DFT results

Task: estimate the MACE-MPA-0 (machine-learned potential) result for C₆CaMgN₆O₆Sr (space group R3).
Answer: incompressibility 77 GPa

Q: What does HSE06+D3(BJ) give for YGaTe3 (space group Cmc21)?
A: The incompressibility is 32 GPa.

Q: What does PET-OMat-S (machine-learned potential) give for Ni₂Sc₂Si (space group Immm)?
A: The incompressibility is 118 GPa.

Q: What does PBEsol give for GeSb₂SiTi₂ (space group P4̄m2)?
A: The incompressibility is 116 GPa.

Q: What does r2SCAN give for Os3RuSe8 (space group R-3)?
A: The incompressibility is 167 GPa.

Task: estimate the PBEsol result for AgLa2Y (space group P4/mmm).
Answer: incompressibility 41 GPa

Task: estimate the PET-MAD-S 1.6 (machine-learned potential) result for InGa3Sb2As2 (space group R3m).
Answer: incompressibility 54 GPa

Task: estimate the PBEsol result for AsIn₃O₄ (space group P6₃).
Answer: incompressibility 15 GPa

Task: estimate the LDA result for As₂SSn₂Te₄ (space group P3̄m1).
Answer: incompressibility 48 GPa

Q: What does SevenNet-l3i5 (machine-learned potential) give for Au2In2BiSb (space group R3m)?
A: The incompressibility is 68 GPa.

Task: estimate the MACE-MPA-0 (machine-learned potential) result for MnPd2Pb (space group Fm-3m).
Answer: incompressibility 107 GPa

Task: estimate the PBEsol result for RbS₂Tl (space group P6̄m2).
Answer: incompressibility 21 GPa